Simulation summary

| formula | case | functional | mean bond length from Nb to the ligand's phenolic O [Å] | mean bond length from Nb to oxo [Å] | mean bond length from Nb to hydroxide [Å] | mean bond length from Nb to water [Å] | number of hydrogen bonds donated to the outer waters | number of hydrogen bonds accepted from the outer waters |
|---|---|---|---|---|---|---|---|---|
| [NbO(C6H4O2)(OH)2(H2O)]⁻(aq) | octahedral, singlet, ligand bound by 2 phenolic O; ligand, in any protonation state: catecholate | B3LYP-D4/C-PCM with 12 explicit outer waters | 2.071 | 1.766 | 1.971 | 2.439 | 4 | 8 |